First-principles data

| Formula | Symmetry | Functional | Result |
|---|---|---|---|
| ScLiCl<sub>4</sub> | P2/m, no. 10 | r²SCAN | r2SCAN gap without the coupling 3.47 eV |
| C6H4PbS2 | P21/c | HSE06 | computed band gap 1.84 eV |
| Ga<sub>2</sub>Rh<sub>5</sub>HfY<sub>2</sub> | P4/mbm, no. 127 | r²SCAN | states at Fermi level with spin-orbit coupling 0.34 per eV per atom |
| MnRb<sub>2</sub>BrCl<sub>5</sub> | I4mm, no. 107 | r²SCAN+U+rVV10 | electron effective mass 1.50 electron masses |
| Y<sub>5</sub>SiS<sub>4</sub> | I4/m, no. 87 | r²SCAN | electrons per atom (filled shells, Y 4d) 2.1; electrons per atom (filled shells, Si 3p) 3.2; band centre from the Fermi level (filled shells, Si 3p) -2.26 eV; electrons per atom (filled shells, S 3p) 4.7; band centre from the Fermi level (filled shells, S 3p) -5.31 eV |
| Pt<sub>3</sub>Fe<sub>2</sub>V<sub>3</sub> | Immm, no. 71 | r²SCAN | nearest neighbours (V–Fe) 2.55 Å; nearest neighbours (Fe–Pt) 2.63 Å; nearest neighbours (V–Pt) 2.69 Å; nearest neighbours (Pt–Pt) 2.73 Å |
| MnHgPoO<sub>6</sub> | P312, no. 149 | r²SCAN | distance to the next valence band of its spin 0.11 eV |
| K3PaNp2O9 | C2 | r²SCAN+U | electrons per atom (filled shells, K 3p) 6.0; band centre from the valence band top (filled shells, K 3p) -12.92 eV; electrons per atom (filled shells, Pa 6d) 1.6; band centre from the valence band top (filled shells, Pa 6d) -3.75 eV; electrons per atom (filled shells, Pa 5f) 1.5; band centre from the valence band top (filled shells, Pa 5f) -2.62 eV |
| C4H4Br2N2 | P-1 | r²SCAN+rVV10 | mean Bader basin volume (C) 8.8 Å³; mean Bader basin volume (H) 6.3 Å³; mean Bader basin volume (N) 13.6 Å³; mean Bader basin volume (Br) 34.6 Å³ |
| UPt<sub>3</sub>Rb<sub>2</sub>Se<sub>6</sub> | Fmmm, no. 69 | r²SCAN+rVV10 | energy above hull 0.0 meV/atom; cohesive energy 4.53 eV/atom; density 7.47 g/cm³; formation energy with spin-orbit coupling -0.991 eV/atom |
| Ca2LaNbO6 | P21/c | r²SCAN shifted to the HSE06 gap | onset of direct absorption at 1 per μm 5.16 eV; computed onset above band gap 0.32 eV; onset of direct absorption at 10 per μm 5.41 eV; direct absorption at 589 nm 0.00 per μm; efficiency of an ideal solar cell 0.5 μm thick by direct absorption 0.0 % |
| SnCa<sub>2</sub>Ge<sub>2</sub> | P4/mbm, no. 127 | r²SCAN | electrons per atom (filled shells, Ge 4p) 3.4; band centre from the Fermi level (filled shells, Ge 4p) -2.37 eV |
| CoLa<sub>2</sub>Sr | P-3m1, no. 164 | r²SCAN | volume 36.6 Å³ per atom |
| GaIrMg | P-6m2, no. 187 | r²SCAN | reflectance (450 nm) 55 %; reflectance (550 nm) 51 %; reflectance (633 nm) 51 %; reflectance (650 nm) 51 % |
| HgSbAs | P3m1, no. 156 | r²SCAN+rVV10 | states at Fermi level with spin-orbit coupling 0.28 per eV per atom |
| SnIr<sub>6</sub>Mg<sub>5</sub> | Cmmm, no. 65 | r²SCAN | elastic constant (C11) 310 GPa; elastic constant (C12) 80.7 GPa; elastic constant (C13) 121 GPa; elastic constant (C22) 305 GPa; elastic constant (C23) 124 GPa; elastic constant (C33) 268 GPa |
| Sc3Pt2Ga3 | P-62m | r²SCAN | mean Bader charge (Sc) 1.61 e; mean Bader charge (Pt) -1.77 e; mean Bader charge (Ga) -0.43 e |
| V<sub>9</sub>NiO<sub>15</sub> | P-1, no. 2 | r²SCAN+U | magnetisation 0.69 T; spin polarisation at Fermi level 100 % |
| ScHf2Ru4Al | R-3m | r²SCAN | quadrupole coupling size (Hf) 102 MHz; highest NQR line (Hf) 21.8 MHz; field gradient Vzz (Al) -0.55 ×10²¹ V/m²; field gradient's asymmetry (Al) 0.00; quadrupole coupling size (Al) 1.94 MHz; highest NQR line (Al) 0.583 MHz |
| CeLiKSe<sub>3</sub> | P2<sub>1</sub>/m, no. 11 | r²SCAN+rVV10 | nearest neighbours (Li–Se) 2.53 Å; nearest neighbours (Ce–Se) 2.76 Å; nearest neighbours (K–Se) 3.38 Å |
| GaPd<sub>6</sub>La<sub>2</sub> | P-3m1, no. 164 | r²SCAN | quadrupole coupling size (Pd) 192 MHz; highest NQR line (Pd) 53.8 MHz; field gradient Vzz (Ga) -6.97 ×10²¹ V/m²; field gradient's asymmetry (Ga) 0.00; quadrupole coupling size (Ga) 28.8 MHz; highest NQR line (Ga) 14.4 MHz |
| BiLa<sub>3</sub>K<sub>4</sub>O<sub>8</sub> | R-3m, no. 166 | r²SCAN | mean Bader basin volume (K) 19.7 Å³; mean Bader basin volume (La) 19.2 Å³; mean Bader basin volume (Bi) 19.7 Å³; mean Bader basin volume (O) 17.0 Å³ |
| paraelectric lead bismuth niobate | - | r²SCAN | electrons per atom (filled shells, Pb 6s) 1.9; band centre from the valence band top (filled shells, Pb 6s) -5.53 eV; electrons per atom (filled shells, Pb 6p) 0.8; band centre from the valence band top (filled shells, Pb 6p) -3.54 eV; electrons per atom (filled shells, Bi 6s) 1.8; band centre from the valence band top (filled shells, Bi 6s) -9.31 eV |
| Nb<sub>2</sub>TiSb | Ama2, no. 40 | r²SCAN | states at the Fermi level 1.17 per eV per atom |
| Fr2SrTa2O7 | I4/mmm | r²SCAN | mean Bader basin volume (Fr) 36.5 Å³; mean Bader basin volume (Sr) 15.8 Å³; mean Bader basin volume (Ta) 9.1 Å³; mean Bader basin volume (O) 14.0 Å³ |
| Tl<sub>2</sub>Co(H<sub>2</sub>P<sub>2</sub>O<sub>7</sub>)<sub>2</sub>·2H<sub>2</sub>O | P-1, no. 2 | r²SCAN+U | elastic constant (C24) 3.1 GPa; elastic constant (C25) 2.2 GPa; elastic constant (C26) -1.9 GPa; elastic constant (C34) 5.3 GPa; elastic constant (C35) 3.5 GPa; elastic constant (C36) 0.3 GPa |
| Pd<sub>2</sub>LaP | Cmcm, no. 63 | r²SCAN | electrons per atom (filled shells, P 3p) 3.6; band centre from the Fermi level (filled shells, P 3p) -4.15 eV |
| Sr<sub>2</sub>FeWO<sub>6</sub> (strontium iron tungstate) | P-1, no. 2 | r²SCAN+U shifted to the HSE06 gap | refractive index at long wavelengths 2.23; electronic permittivity 4.95; refractive index at 589 nm 2.51; birefringence at long wavelengths 0.054; birefringence at 589 nm 0.217; onset of direct absorption at 1 per μm 2.21 eV |
| SnAlZn<sub>2</sub>Ba | I4mm, no. 107 | r²SCAN | electrons per atom (filled shells, Ba 5p) 6.0; band centre from the Fermi level (filled shells, Ba 5p) -13.46 eV; electrons per atom (filled shells, Zn 3d) 10; band centre from the Fermi level (filled shells, Zn 3d) -7.36 eV; electrons per atom (filled shells, Al 3p) 3.0; band centre from the Fermi level (filled shells, Al 3p) -2.36 eV |
| Y<sub>6</sub>P<sub>3</sub>Se<sub>2</sub>S | C2/m, no. 12 | r²SCAN | elastic constant (C44) 87.9 GPa; elastic constant (C55) 50.6 GPa; elastic constant (C66) 46.0 GPa; elastic constant (C15) 20.9 GPa; elastic constant (C25) -9.9 GPa; elastic constant (C35) -6.7 GPa |
| Cu<sub>2</sub>Yb<sub>3</sub>O<sub>4</sub>Br<sub>2</sub> | I4/mmm, no. 139 | r²SCAN+rVV10 | nearest neighbours (Cu–O) 1.95 Å; nearest neighbours (Yb–O) 2.44 Å; nearest neighbours (Cu–Br) 3.05 Å |
| Ti<sub>8</sub>O<sub>2</sub>N<sub>3</sub> | C2/m, no. 12 | r²SCAN | interband ε2 (3 eV) 12; interband ε2 (5 eV) 5.8 |